Calculated properties

We ran DFT-HSE06 on KMg4PAs2 (space group P4/mmm) and found that its calculated minimum direct energy gap is 2.010 eV and its harmonic mean of the directional hole effective masses is 0.612 m_e. When Zn₂Ge₂AsP₂Sb (space group P1) (in the Zn₂Sn₂AsP₂Sb lattice) is calculated with DFT-r2SCAN, the calculated minimum direct energy gap is 0.245 eV. When CsAuHgSe₂ (space group Cmme) is calculated with DFT-r2SCAN, the calculated minimum direct energy gap is 1.851 eV. When In3Ga2P2As3 (space group Imm2) (-1.2% biaxial strain in the (010) plane) is calculated with DFT-PBEsol, the calculated minimum direct energy gap is 0.174 eV. We ran PBEsol+SOC on RbUO₃Cl (space group P2₁/m) (uniaxial strain ε = +3% along [100]) and found that its calculated minimum direct energy gap is 1.373 eV. When Ca₃SeTe₂ (space group P3̄m1) is calculated with AM05, the calculated minimum direct energy gap is 2.398 eV. When kesterite Cu₂ZnSnS₄ (at 8 GPa) is calculated with r2SCAN0, the calculated minimum direct energy gap is 2.606 eV. We ran DFT-PBEsol on Zn3SSeTe (space group Imm2) (+1.5% uniaxial strain along [010]) and found that its calculated minimum direct energy gap is 1.006 eV. We ran DFT-PBEsol on Mg4Nb2S9 (space group P63/m) and found that its calculated minimum direct energy gap is 1.511 eV. When C₄H₁₀N₂O₂ (space group Pnma) (biaxially strained by -0.8% in the (100) plane) is calculated with revPBE0, the calculated minimum direct energy gap is 7.013 eV. We ran DFT-HSE06 on a sheet of GeBiSbTe4 and found that its calculated minimum direct energy gap is 0.815 eV. When C6H14N8NiO2 (space group P21/c) (at 4 GPa) is calculated with r2SCANh, the calculated minimum direct energy gap is 2.465 eV. We ran DFT-r2SCAN on ZnTl₃AsSe₄ (space group P1) and found that its calculated minimum direct energy gap is 0.360 eV. We ran DFT-PBEsol on Fe₃AlInSi₃ (space group P1̄) (biaxially strained by -1% in the (001) plane) (remark: doubtful: the gap is so narrow that the bands may be crossed or inverted) and found that its calculated minimum direct energy gap is 0.156 eV. When AlBrI₂ (space group P1̄) (at 4 GPa) is calculated with BEEF-vdW, the calculated minimum direct energy gap is 2.711 eV. We ran AK13 on Zn2Sb2O7 (space group C2/m) (+2.4% uniaxial strain along [001], other dimensions held) and found that its calculated minimum direct energy gap is 2.820 eV.